* LaTaO4 in Cmc21, Sc substituting for Ta, 1 in 4: r2SCAN+D3(BJ)-ATM net spin magnetic moment per cell 2 Bohr magnetons, maximum spin magnetic moment on a single atom 0.753 Bohr magnetons
* CaF2-type cobalt disilicide: r2SCAN+SOC density of states within about 0.4 eV of the Fermi energy 0.352 states/eV per atom